Calculated properties

With DFT-r2SCAN, we obtain for the (001) surface plane of monoclinic RbBSe₃ (P2₁/c) (5.9 Å film) an average nearest-neighbour interatomic distance of 2.282 Å, a film thickness t from the outermost nuclear positions of 7.242 Å and a shortest nearest-neighbor distance of 1.888 Å.

Calculations on the (100) surface plane of tetragonal Cu₂SrSb₂ (P4/nmm) (9.0 Å film) with DFT-r2SCAN yield an average nearest-neighbour interatomic distance of 2.728 Å, a film thickness t from the outermost nuclear positions of 7.307 Å and a shortest nearest-neighbor distance of 2.552 Å.

Calculations on the (010) surface plane of orthorhombic SiO₂ (Pna2₁) (10.7 Å film) with DFT-PBE yield an average nearest-neighbour interatomic distance of 1.601 Å, a film thickness t from the outermost nuclear positions of 9.742 Å and a shortest nearest-neighbor distance of 1.523 Å.

With DFT-PBE, we obtain for the (112̄0) surface plane of rhombohedral ordered Mg₀.₅Zn₀.₅O (R3̄m) (7.6 Å film) an average nearest-neighbour interatomic distance of 2.056 Å, a film thickness t from the outermost nuclear positions of 5.994 Å and a shortest nearest-neighbor distance of 2.001 Å.

Calculations on the (001) surface plane of tetragonal VF₂ (P4₂/mnm) (8.1 Å film) with DFT-PBEsol yield an average nearest-neighbour interatomic distance of 2.010 Å, a film thickness t from the outermost nuclear positions of 6.306 Å and a shortest nearest-neighbor distance of 1.986 Å.

Calculations on the (11-20) surface of GeSi4C (P3m1) (5.4 Å film) with DFT-PBEsol yield an average nearest-neighbour interatomic distance of 2.118 Å, a film thickness t from the outermost nuclear positions of 4.623 Å and a shortest nearest-neighbor distance of 1.604 Å.

Calculations on the (001) surface plane of cubic Co (Fm3̄m) (8.7 Å film) with DFT-PBEsol yield an average nearest-neighbour interatomic distance of 2.415 Å, a film thickness t from the outermost nuclear positions of 6.830 Å and a shortest nearest-neighbor distance of 2.406 Å.

With DFT-PBE, we obtain for the (100) surface plane of tetragonal In₃P₂As (I4̄m2) (4.3 Å film) an average nearest-neighbour interatomic distance of 2.532 Å and a shortest nearest-neighbor distance of 2.505 Å.

With DFT-PBE, we obtain for the (001) surface of MoGeSi (Cmcm) (9.3 Å film) an average nearest-neighbour interatomic distance of 2.570 Å, a film thickness t from the outermost nuclear positions of 7.344 Å and a shortest nearest-neighbor distance of 2.550 Å.

With DFT-PBEsol, we obtain for the (110) surface of Hf2Au (I4/mmm) (11.3 Å film) an average nearest-neighbour interatomic distance of 2.865 Å, a film thickness t from the outermost nuclear positions of 8.941 Å and a shortest nearest-neighbor distance of 2.839 Å.

Calculations on the (010) surface of RuWO5 (Amm2) (3.9 Å film) with DFT-PBEsol yield an average nearest-neighbour interatomic distance of 1.857 Å, a film thickness t from the outermost nuclear positions of 3.092 Å and a shortest nearest-neighbor distance of 1.789 Å.

With DFT-PBEsol, we obtain for the (112̄0) surface plane of trigonal Sn₂PbSe₃ (P3̄m1) (4.2 Å film) an average nearest-neighbour interatomic distance of 2.748 Å, a film thickness t from the outermost nuclear positions of 2.143 Å and a shortest nearest-neighbor distance of 2.731 Å.

With DFT-PBEsol, we obtain for the (001) surface of WMo (P21/m) (10.3 Å film) an average nearest-neighbour interatomic distance of 2.585 Å, a film thickness t from the outermost nuclear positions of 8.597 Å and a shortest nearest-neighbor distance of 2.499 Å.

With DFT-PBEsol, we obtain for the (010) surface plane of orthorhombic ordered Hf₀.₅Ti₀.₅O₂ (P2₁2₁2) (7.6 Å film) an average nearest-neighbour interatomic distance of 1.914 Å, a film thickness t from the outermost nuclear positions of 6.680 Å and a shortest nearest-neighbor distance of 1.805 Å.

Calculations on the (010) surface plane of orthorhombic AlIn₂As₃ (Imm2) (12.6 Å film) with DFT-PBEsol yield an average nearest-neighbour interatomic distance of 2.520 Å, a film thickness t from the outermost nuclear positions of 10.85 Å and a shortest nearest-neighbor distance of 2.462 Å.

Calculations on a (100)-oriented film of WGeSi (about 8 Å thick, with Sn for the outermost Ge) with DFT-PBEsol yield an average nearest-neighbour interatomic distance of 2.592 Å, a vertical distance between the top and bottom atoms of 7.376 Å and a separation between a replacement atom and the closest atom in the rest of the thin film of 2.773 Å.